Calculations on Cu_{Hf} in HZO (Cmmm) with DD-RSH-CAM (remark: this charge state isn't settled) yield a d_min(Cu–O), q = +1 of 1.93 angstrom, a Δr(Cu) from the lattice site, q = +1 of 0.15 angstrom, a d_min(Cu–O), q = 0 of 1.95 angstrom, a Δr(Cu) from the lattice site, q = 0 of 0.09 angstrom, a d_min(Cu–O), q = -2 of 2.09 angstrom and a Δr(Cu) from the lattice site, q = -2 of 0.00 angstrom.